First-principles data

r2SCAN+rVV10 gives CuLu2S4Tl in Cmcm (remark: without LO-TO splitting) a highest zone-center phonon frequency of 341 cm⁻¹.
r2SCAN+U+rVV10 predicts that CaO5V2 in Cmcm has a density of 3.23 g/cm³ and an energy above competing phases of 84 meV/atom.
r2SCAN+U+rVV10 predicts that FeCr2Br6 in Cc has a largest atomic moment of 3.61 μB, a magnetisation of 0.00 T and a lead of parallel spins over the best other order of -10.4 meV per magnetic atom.
r²SCAN predicts that Sc2Co3Si5 in Ibam has a theoretical band gap of 0.00 eV.
r2SCAN0 predicts that Li2BeF4 in Fd-3m has a net magnetic moment of 0.00 μB per atom.
r²SCAN gives Ca2CdAsP in Cmc21 (gap: HSE06, wavelength: 589, thickness: 500) a theoretical Kane energy of the transition across the least direct gap of 0.83 eV.
HSE06 predicts that Mg3N4Zn3 in Pmc2_1 has a theoretical least direct gap of 1.32 eV and a density of 4.49 g/cm³.
r²SCAN predicts that LiMgPtSb in F-43m has a shear modulus of 34 GPa and a Young's modulus of 90 GPa.
PBE predicts that Au4Cs3Rb in Pm-3m has a net magnetic moment of 0.00 μB per atom.
r2SCAN+U predicts that CsF5NiPd in Imma has a theoretical band gap of 1.13 eV.
r²SCAN gives Rh3V in P6_3/mmc a density of 11.13 g/cm³, a cohesive energy of 5.67 eV/atom and a states at Fermi level of 0.58 per eV per atom.
r2SCAN+rVV10 predicts that SeTeW in Pm has a volume of 23.8 Å³ per atom.